TASK run on As2Sr3 [P-3m1, no. 164], (0001)-oriented surface, 13.5 Å slab finished: ionization energy = 2.71 eV
r2SCAN+SOC run on PdRh4Ta5 [P4/mmm, no. 123], (101)-oriented surface, 11.2 Å slab (remark: doubtful: it includes the strain energy of another functional's geometry) finished: surface energy = 2.73 J/m²
optPBE-vdW run on Sc7Co2Se2 [Imm2], (010) surface, 6.9 Å film finished: work function = 4.01 eV
HSE06 run on CuHf5Sb3 [P63/mcm, no. 193], neutral vacant Hf site (7-fold site), 36-atom supercell finished: density of states within about 0.4 eV of the Fermi level = 0.451 states/eV per atom
r2SCAN run on InPt2Sc, thin film exposing the (110) face, roughly 9 angstroms thick (remark: doubtful) finished: work function = 4.14 eV
HSE06 run on Al3In2N8Sc3 [P3m1, no. 156] finished: formation energy = -1.12 eV per atom
vdW-DF2 run on CdZn2S3 [R3m], (11-20) surface, 3.9 Å film (remark: doubtful: it includes the strain energy of another functional's geometry) finished: surface energy = 0.35 J/m²
r2SCAN run on AlBTa [C2/c, no. 15], substitutional C on the B site, site fraction 1/10 finished: lattice constant a = 3.303 Å, lattice constant b = 14.60 Å, lattice constant c = 3.077 Å, mean distance from the doped site to its 2 nearest neighbours = 1.731 Å, change in volume per atom = -0.586 %
PBEsol run on H2Sr2Te [C2/m, no. 12] (remark: doubtful: it relaxed to a cell whose proportions differ from the given one's by over 8%) finished: electron effective mass = 0.37 electron masses
r2SCAN run on La2SbSe [P4/mmm, no. 123], neutral vacant La site (next to 4 Sb and 2 Se), 32-atom cell, chemical potentials of the pure elements finished: formation energy = 3.30 eV
PBEsol run on Ag4Lu [I4/m, no. 87], (101)-oriented surface, 10.5 Å slab (remark: doubtful) finished: density of states within about 0.2 eV of the Fermi level = 0.480 states/eV per atom
r2SCAN run on Al2Gd2O7Sr [I4/mmm, no. 139], neutral vacant Sr site, 48-atom supercell finished: net spin moment of the cell = 54 μB, largest spin moment on one atom = 6.919 μB